DFT results

Ta(NMe2)5 adsorbed on bare hexagonal La2O3(0001), coverage 0.83 per nm², intact
functional: r²SCAN+rVV10
largest change in d(C–H) from the free to the adsorbed molecule: 0.012 angstrom